Computed values

When CCN(a) → CN(a) + C(a), IrAl(110), Al/Ir termination is calculated with optB88-vdW//rev-vdW-DF2 (remark: not checked against measurements), the reaction energy (each species adsorbed separately) is 0.05 eV.
We ran rev-vdW-DF2//r2SCAN+rVV10 on the reaction O-H* + Ru(dmpd)2 → O-Ru(dmpd)* + Hdmpd (Ru(dmpd)2 = bis(2,4-dimethylpentadienyl)ruthenium) on amorphous SiO₂ surface with an OH density of 4.1 nm⁻² (1.45 nm² surface unit cell) (remark: not checked against measurements; one patch of a glass that a learned potential made; the slab has a lower form) and found that its reaction energy (from the separated reactants to the adsorbed products) is -0.59 eV, its reaction energy (from the separated reactants to the separated products) is 0.92 eV, its reaction energy (from the separated reactants to the separated products, with the surface annealed) is 0.80 eV and its desorption energy of the gaseous product is 1.51 eV.
We ran HSE06-D3(BJ)//r2SCAN+rVV10 on the reaction GeH2* → Ge* + H2(g) (elimination from an adsorbed fragment; the group's H leaves with one of its own H atoms) bridging neighbouring atoms of two dimers in one row (Si and Si) on otherwise hydrogen-covered silicon (001)-(2×1) surface (surface cell area 2.36 nm²) (remark: not checked against measurements) and found that its reaction energy (to the separated products) is 0.71 eV, its reaction energy (to the adsorbed products, before desorption) is 0.67 eV and its desorption energy of the gaseous product is 0.04 eV.
We ran r2SCAN+rVV10 on the reaction Ta(NtBu)(NMe2)3 → Ta(NMe2)3* + NtBu* (Ta(NtBu)(NMe2)3 = (tert-butylimido)tris(dimethylamido)tantalum) on Mo (110), bare (1.12 nm² surface unit cell) (remark: not checked against measurements) and found that its reaction energy (from the separated reactants to the adsorbed products, with the surface annealed) is -4.83 eV.
When the reaction CH2CC* → CH2C* + C* on Ru(0001) is calculated with optB88-vdW//rev-vdW-DF2 (remark: not checked against measurements), the reaction energy (each species adsorbed separately) is -0.57 eV.
When the reaction O-H* + HfCp2Cl2 → O-Hf(C5H5)2Cl* + HCl (HfCp2Cl2 = dichlorobis(cyclopentadienyl)hafnium) at a full inhibitor layer of bis(dimethylamino)dimethylsilane (bound by SiMe2(NMe2)2 + H* → SiC4H12N* + C2H7N; 1.7 per nm²), less one molecule per cell, on amorphous HfO2 with 6.7 OH per nm² (1.19 nm² cell) is calculated with r2SCAN+rVV10 (remark: not checked against measurements; one patch of a glass that a learned potential made), the reaction energy (from the separated reactants to the separated products) is -0.03 eV.
We ran rev-vdW-DF2 on cyclo[CH(O)CHCH₂CH₂CHCH]* → cyclo[CH(O)CHCH₂CHCHCH]* + H* on Ir(111) (remark: not checked against measurements) and found that its reaction energy (each species adsorbed separately) is -0.71 eV.
We ran RPBE//rev-vdW-DF2 on SiClCH₂CHCH₂(ads) → SiCH₂CHCH₂(ads) + Cl(ads) on Si-terminated PtSi(011) (axes b < a < c) (remark: not checked against measurements) and found that its reaction energy (each species adsorbed separately) is -0.32 eV.
When the reaction TiI* → Ti* + I* on N/Ti-terminated TiN(100) is calculated with r2SCAN+rVV10//rev-vdW-DF2 (remark: this method puts whole depositions too far uphill), the reaction energy (each species adsorbed separately) is 1.15 eV.
When the reaction [C4H9S]* + HfI4 → I* + [C4H9S]HfI3 at a full inhibitor layer of butanethiol (bound by BuSH → C4H9S* + ½ H2; 6.1 per nm²), less one molecule per cell, on Cu (111), bare (1.48 nm² surface unit cell) is calculated with optB88-vdW//r2SCAN+rVV10 (remark: not checked against measurements; the separated products may be too high), the reaction energy (from the separated reactants to the separated products) is -0.01 eV.
When the decomposition of surface-bound AlHF to surface-bound AlH and fluorine adatom on Rh(111) is calculated with r2SCAN+rVV10//rev-vdW-DF2 (remark: this method puts whole depositions too far uphill; a bond is so stretched that an adsorbate may be little more than its pieces; the slab's lower magnetic state isn't used), the reaction energy (each species adsorbed separately) is 2.27 eV.
We ran rev-vdW-DF2 on the dissociation of adsorbed Ru(PF₃)₂ into adsorbed Ru(PF₃) and adsorbed PF₃ on the Ru/Si-terminated (110) surface of CsCl-type RuSi (remark: this method puts whole depositions too far uphill) and found that its reaction energy (each species adsorbed separately) is 0.31 eV.